Simulation summary

compound; space group; functional; remark; result
monoclinic TaTlB2O6; Cc, #9; HSE06; -; calculated band gap E_g 5.09 eV
GdYAl4; F-43m; r2SCAN; -; enthalpy of formation -0.57 eV atom⁻¹
Cs18Cu5O6Te6; P1; HSE06; -; HSE06 band gap 0.58 eV
tetragonal NbCs2SeCl5; I4mm, #107; HSE06; -; calculated band gap E_g 2.75 eV
LaLu4N5; R-3m; r2SCAN; -; enthalpy of formation -1.90 eV atom⁻¹
BiTaS2; P-3m1; r2SCAN+rVV10; -; calculated band gap E_g 0.00 eV
rhombohedral PtCsF6; R-3m, #166; r2SCAN; -; "maximum local magnetic moment 0.40 μ_B; μ_0M_s 0.00 T"
orthorhombic Ba4NAt4Cl; I222, #23; HSE06, on r2SCAN+rVV10's cells; -; "HSE06 band gap pressure coefficient -13 meV per GPa; HSE06 band gap volume deformation potential 0.25 eV"
hexagonal Ti5LiSb3; P6_3/mcm, #193; r2SCAN; -; net magnetization 0.07 Bohr magnetons per atom
tetragonal Ti2CsF7; P4/mmm, #123; r2SCAN; the magnetic order is undecided; "maximum local magnetic moment 0.77 μ_B; μ_0M_s 0.14 T; energy gain of the FM state over the most stable alternative spin configuration 0.0 meV per magnetic atom"
tetragonal TlCs2F5; P4/mmm, #123; r2SCAN; -; "density ρ 4.82 g cm⁻³; energy relative to competing phases 30 meV per atom; cohesive energy per atom 3.53 eV atom⁻¹"
La2SnS5; Pbam; r2SCAN; -; net magnetization 0.00 Bohr magnetons per atom
orthorhombic BiRh2Sb; Pmn2_1, #31; r2SCAN; -; B_0 132 GPa
tetragonal Ni2Ta; I4/mmm, #139; r2SCAN; -; "modulus of rigidity (G) 86.4 GPa; elastic modulus 231 GPa"
ThOSe; P4/nmm; r2SCAN; -; net magnetization 0.00 Bohr magnetons per atom
rhombohedral ZrLiNF2; R3m, #160; rev-vdW-DF2; -; net magnetization 0.00 Bohr magnetons per atom
monoclinic Rh3PS4; Cc, #9; r2SCAN; -; "density ρ 6.19 g cm⁻³; energy relative to competing phases 48 meV per atom; cohesive energy per atom 4.60 eV atom⁻¹"
orthorhombic Cs2P2S6; Immm, #71; HSE06; -; calculated band gap E_g 2.91 eV
triclinic CaO6H4; P-1, #2; r2SCAN; -; net magnetization 0.00 Bohr magnetons per atom
cubic SnZnNi2; Fm-3m, #225; r2SCAN; -; "density ρ 9.33 g cm⁻³; cohesive energy per atom 3.67 eV atom⁻¹; DOS(E_F) 0.42 per eV per atom"
cubic PbLi4O4; P-43m, #215; DD-r2SCANH with spin-orbit coupling; -; lowest direct band-to-band transition energy minus band gap in DD-r2SCANH 0.00 eV
orthorhombic SnO2; Imm2, #44; a fit to the RPA's screening (on r2SCAN's bands); -; inverse screening length 1.43 Å⁻¹
orthorhombic Fe2Cs2O3Se; Pnc2, #30; r2SCAN; -; "maximum local magnetic moment 3.38 μ_B; μ_0M_s 0.00 T; energy gain of the FM state over the most stable alternative spin configuration -518 meV per magnetic atom"
hexagonal Mo3K2Se3; P-6m2, #187; r2SCAN; -; enthalpy of formation -0.79 eV atom⁻¹